At the r2SCAN meta-GGA level, the 90° Shockley partial in BP in F-43m (Burgers vector 1/6⟨112⟩, line along ⟨110⟩, glide plane (111), core structure: glide set, with the single-period reconstruction, dipole array with cores 16 Å apart) (remark: not checked against measurements) shows a lower bound of the signed atomic volume change (Voronoi, vs. bulk) at the boron core of -7.8 % and a maximum Voronoi volumetric strain of an atom at the B core, relative to bulk of 7.9 %.
At the r2SCAN meta-GGA level, the threading edge dislocation (TED) in hexagonal aluminium nitride in P6₃mc (Burgers vector 1/3⟨11-20⟩, line along [0001], glide plane (1-100), core structure: open 10 ring, dipole array with cores 18 Å apart) (remark: not checked against measurements) shows a lower bound of the signed atomic volume change (Voronoi, vs. bulk) at the core of -9.0 % and a max. ΔV/V_bulk of the atomic Voronoi cells at the core of 26.4 %.
At the r2SCAN meta-GGA level, the negative Frank partial dislocation in cubic germanium in Fd-3m (Burgers vector 1/3⟨111⟩, line along ⟨110⟩, fault plane (111), core structure: 5/7 ring, with every atom fourfold, dipole array with cores 17 Å apart) (remark: not checked against measurements) shows a lower bound of the signed atomic volume change (Voronoi, vs. bulk) at the core of -9.8 % and a max. ΔV/V_bulk of the atomic Voronoi cells at the core of 10.9 %.
According to DFT (PBEsol), the ⟨a⟩-type edge dislocation on the prismatic plane of hexagonal zirconium in P6₃/mmc (Burgers vector 1/3⟨11-20⟩, line along [0001], glide plane (1-100), dipole array with cores 25 Å apart) (remark: not checked against measurements) has a lower bound of the signed atomic volume change (Voronoi, vs. bulk) at the core of -4.2 %, a max. ΔV/V_bulk of the atomic Voronoi cells at the core of 9.0 % and an edge-component core width (25%–75% of the slip) of 12.5 Å.